Calculated properties

According to GGA-PBEsol, Ba₃TaNbO₈ (barium tantalum niobium oxide) in No. 160 has a CBM effective mass of 0.43 mₑ.